Simulation summary

Compound, Space group, System, Method, Remark, Result
weberite Ca₂Sb₂O₇, -, Sb interstitial (Sbᵢ), hybrid DFT (HSE06), further charges may be stable, trap level E_t − E_v (+/0) 3.76 eV; trap depth E_c − E_t (+/0) 0.02 eV
aragonite CaCO3, Pnma, interstitial O, r2SCAN with HSE06 band edges, -, trap level E_t − E_v (+/0) 0.89 eV; trap depth E_c − E_t (+/0) 5.33 eV; trap level E_t − E_v (0/2-) 3.14 eV; trap depth E_c − E_t (0/2-) 3.08 eV
tetragonal AgBiF₄, No. 123, vacant F site (Va_{F}), hybrid DFT (HSE06), -, trap level E_t − E_v (+/-) 3.10 eV; trap depth E_c − E_t (+/-) 0.71 eV
baddeleyite-type HfO₂, -, Sn–In defect pair (Sn_{Hf}–In_{Hf}), hybrid DFT (HSE06), the host may rearrange around In_Hf–Sn_Hf(+1), trap level E_t − E_v (+/0) 0.33 eV; trap depth E_c − E_t (+/0) 5.35 eV
monoclinic NaPbB₅O₉, No. 14, "F replacing O (F_{O}), site multiplicity 4, Wyckoff letter e, coordinates 0.33 0.65 0.07", r2SCAN with HSE06 band edges, further charges may be stable, trap level E_t − E_v (+/0) 4.42 eV; trap depth E_c − E_t (+/0) 1.53 eV; trap level E_t − E_v (0/-) 4.75 eV; trap depth E_c − E_t (0/-) 1.19 eV
double perovskite Ba₂CaTeO₆, -, vacant Te site (Va_{Te}), hybrid DFT (HSE06), further charges may be stable, trap level E_t − E_v (2-/5-) 3.32 eV; trap depth E_c − E_t (2-/5-) 1.90 eV; trap level E_t − E_v (5-/6-) 3.43 eV; trap depth E_c − E_t (5-/6-) 1.79 eV
m-ZrO₂, -, Mg–Mg defect pair (Mg_{Zr}–Mg_{Zr}), PBE0, the host may rearrange around Mg_Zr–Mg_Zr(-1), trap level E_t − E_v (-/2-) 2.03 eV
tetragonal Mg₄TeSe₂S, No. 115, vacant Se site (Va_{Se}), r2SCAN+rVV10 with HSE06 band edges, further charges may be stable, trap level E_t − E_v (2+/0) 1.19 eV; trap depth E_c − E_t (2+/0) 1.67 eV
tetragonal Mg₃BN₃, No. 123, "B on the N site (B_{N}), Wyckoff position 2g (0, 0, 0.33)", r2SCAN with HSE06 band edges, further charges may be stable, trap level E_t − E_v (-/2-) 0.75 eV; trap depth E_c − E_t (-/2-) 0.51 eV
tetragonal PbTiO₃, -, Co replacing Ti (Co_{Ti}), r2SCAN with HSE06 band edges, -, trap level E_t − E_v (+/0) 0.01 eV; trap depth E_c − E_t (+/0) 3.05 eV; trap level E_t − E_v (0/-) 0.35 eV; trap depth E_c − E_t (0/-) 2.71 eV; trap level E_t − E_v (-/2-) 1.64 eV; trap depth E_c − E_t (-/2-) 1.42 eV
Pr2O2Te, I4/mmm, O on Te's site, DD-RSH-CAM, 4f levels left out, trap level E_t − E_v (2+/0) 0.84 eV; trap depth E_c − E_t (2+/0) 1.83 eV
tetragonal ZnCN₂, No. 122, H at an interstitial site (Hᵢ), r2SCAN with HSE06 band edges, -, trap level E_t − E_v (+/-) 2.63 eV; trap depth E_c − E_t (+/-) 2.27 eV
monoclinic Al₇BN₈, No. 8, As at an interstitial site (Asᵢ), hybrid DFT (HSE06), -, trap level E_t − E_v (+/0) 2.77 eV; trap depth E_c − E_t (+/0) 2.29 eV; trap level E_t − E_v (0/-) 3.11 eV; trap depth E_c − E_t (0/-) 1.95 eV; trap level E_t − E_v (-/2-) 4.32 eV; trap depth E_c − E_t (-/2-) 0.74 eV
tetragonal ordered ZnSe₀.₂S₀.₈, No. 119, "S on the Zn site (S_{Zn}), site multiplicity 4, Wyckoff letter e, coordinates 0 0 0.2", hybrid DFT (HSE06), -, trap level E_t − E_v (-/2-) 2.01 eV; trap depth E_c − E_t (-/2-) 1.04 eV
triclinic ordered Hf₀.₇₅Ti₀.₂₅O₂, No. 2, "Cr replacing Hf (Cr_{Hf}), site multiplicity 2, Wyckoff letter i, coordinates 0.22, 0.79, 0.77", hybrid DFT (HSE06), -, trap level E_t − E_v (-/2-) 3.75 eV; trap depth E_c − E_t (-/2-) 0.91 eV
argutite (GeO₂), -, N–N defect pair (N_{O}–N_{O}), hybrid DFT (HSE06), -, trap level E_t − E_v (3+/2+) 0.99 eV; trap depth E_c − E_t (3+/2+) 2.75 eV; trap level E_t − E_v (2+/0) 1.45 eV; trap depth E_c − E_t (2+/0) 2.29 eV; trap level E_t − E_v (0/-) 2.15 eV; trap depth E_c − E_t (0/-) 1.59 eV